Within DFT (r2SCAN), the neutral Cu vacancy in monoclinic K3Cu3W2S7 in No. 4 (under copper-rich conditions) is found to have a formation energy E_f of 1.21 eV.
Within r2SCAN+rVV10, trigonal Li3SbAs2O9 in No. 147 is found to have a magnetization M of 0.00 μB/atom.
Within DFT (r2SCAN), the monoclinic CoRuSbTe3(001) surface in No. 4 (slab: large) is found to have a r2SCAN Ead(OH) of 0.16 eV, a r2SCAN Ead(OOH) of 3.40 eV and a r²SCAN relative adsorption energy ΔΔE_ads(OH − OOH) of -3.24 eV.
Within r2SCAN+rVV10, rhombohedral UB6O12 in No. 148 is found to have a bulk modulus B0 of 16 GPa.
rhombohedral Pt7IrO15F in No. 146 was studied in HSEsol, where its calculated band-gap energy equals 0.00 eV.
Y2MgZrO6 in P21/c was studied in DFT (r2SCAN), where its electronic contribution to the dielectric constant equals 4.09, its lowest zone-center optical phonon frequency equals 90 1/cm and its max. Gamma-point phonon frequency (incl. LO/TO splitting) equals 695 1/cm.
rhombohedral Sr2Nd2O5 in No. 166 was studied in DFT (r2SCAN), where its volume equals 16.4 Å3/atom.
the cubic BeWO4(110) surface in No. 216 was studied in DFT (r2SCAN), where its E_vac − E_VBM equals 8.72 eV.
orthorhombic Ra2Ba2O(O2)3 in No. 51 was studied in hybrid DFT (HSE06), where its calculated direct band gap equals 4.01 eV.
the rhombohedral UNF3(01-12) surface in No. 167 was studied in r2SCAN+rVV10 (remark: perhaps lowered by a distortion), where its surface formation energy equals 0.64 J m-2.
tetragonal Mg3ZnO4 in No. 139 was studied in hybrid DFT (HSE06), where its calculated band-gap energy equals 4.40 eV.
TaAg6Al2 in P4/nmm was studied in DFT (r2SCAN), where its magnetization M equals 0.00 μB/atom.
Sb on Sn's site in Li2Sn3O7 in P-1 was studied in r2SCAN+rVV10, against HSE06's band edges, where its donor ionization energy ΔED from the conduction band edge equals 0.66 eV and its ionization energy of the deepest defect level, measured from the nearer band edge equals 0.66 eV.
Within DFT (r2SCAN), the monoclinic HfB4O8(001) surface in No. 15 is found to have an E_vac − E_VBM of 8.28 eV.
Within r2SCAN+rVV10, the hexagonal Mg3BN3(20-21) surface in No. 194 (remark: may be polar) is found to have a surface formation energy of 1.49 J m-2.
Within the study of a defect in DD-RSH-CAM (with r2SCAN's lattice and size correction), interstitial H in Li2HgSiO4 in Pmn21 is found to have an interstitial H donor level below the CBM (DD-RSH-CAM) of 0.25 eV, an acceptor charge transition level (CTL) of the defect above EV in DD-RSH-CAM of 4.50 eV, a min(ET − EV, EC − ET) for the deepest defect level in DD-RSH-CAM of 0.25 eV and a DD-RSH-CAM formation energy of H_i⁺ at the VBM referenced to H2 gas of -2.85 eV.